Simulation summary

Calculations on Co4BC [I422] with PET-OMat-S (machine-learned potential) yield a volume of 9 Å³/atom.